Calculated properties

compound & system & method & remark & thermodynamically stable charge state with E$_F$ at the valence band maximum of amorphous ZrO$_2$ [e] & stable charge state with the Fermi level at the conduction band minimum of a-ZrO$_2$ [e] \\
\hline
O vacancy near the amorphous ZrO$_2$/amorphous Al$_2$O$_3$ interface & 0.5 Å from interface 2 in a-Al$_2$O$_3$, coordinated by 2 Al and 1 Zr & DFT (r2SCAN) & one site in one model; shallow levels aren't counted; a nearby site is lower; a lower state of another sort isn't counted; a lower structure may be missing & 2 & 0.00 \\